Simulation summary

When the recoil ejection of MoO2 from the surface of 1L MoS2 with 2.9 O_S substitutions per nm² (one trajectory at a recoil energy of 19.18 eV, collective outward-normal kick to MoO2 including bridging ligands, 4 Mo-S and 4 O-Mo surface bonds, Mo 1.66 Å below the highest atom, 1.40 nm² cell, 0 K) is calculated with r²SCAN molecular dynamics, the kinetic energy of the MoO2 centre-of-mass motion normal to the surface after 122.3 fs is 2.06 eV, the kinetic energy of the MoO2 centre-of-mass motion normal to the surface after 154.09 fs is 1.36 eV, the kinetic energy of the MoO2 centre-of-mass motion normal to the surface after 190.76 fs is 0.90 eV, the kinetic energy of the MoO2 centre-of-mass motion normal to the surface after 241.93 fs is 0.54 eV, the kinetic energy of the MoO2 centre-of-mass motion normal to the surface after 298.08 fs is 0.55 eV and the kinetic energy of the MoO2 centre-of-mass motion normal to the surface after 354.88 fs is 0.42 eV.